Calculated properties

Within r2SCAN meta-GGA, a Zn atom (bonded to 3 O; 3.10 Å from the defect) at interstitial H (charge -1; as a hydroxyl; nearest metals Ga at 2.5 Å, In at 2.8 Å, Zn at 3.1 Å, Ga at 3.2 Å and Zn at 5.4 Å) in low-density a-InGaZnO4 (ρ = 5.24 g/cm³) (remark: not checked against measurements; a learned potential made the glass; it may ionize in a larger cell; metals trap two of the electrons, and in HSE06 such forms are almost never as stable as charge +1; includes a lasting rearrangement of the glass; without the cell's charged background, about 0.2 eV higher per unit of positive charge; with the core hole its sign may differ) is found to have an initial-state Zn 1s core-level binding energy shift relative to the Zn average in the defect-free film of 0.12 eV and a Zn 1s binding energy shift in the initial-state approximation, relative to the same atom without the defect of -0.67 eV.
Within r2SCAN meta-GGA, a Zn atom (bonded to 5 O; to 4 O without the defect; 3.34 Å from the defect) at an O vacancy (charge +2; the missing O was bonded to 2 In and 2 Zn; nearest metals In at 2.1 Å, Zn at 2.6 Å, Zn at 2.6 Å, In at 2.7 Å and Zn at 3.2 Å) in amorphous InZnO_x (In/Zn = 1/3) (remark: not checked against measurements; a learned potential made the glass; includes a lasting rearrangement of the glass; without the cell's charged background, about 0.2 eV higher per unit of positive charge; with the core hole its sign may differ) is found to have an initial-state Zn 1s core-level binding energy shift relative to the Zn average in the defect-free film of 0.44 eV and a Zn 1s binding energy shift in the initial-state approximation, relative to the same atom without the defect of -0.15 eV.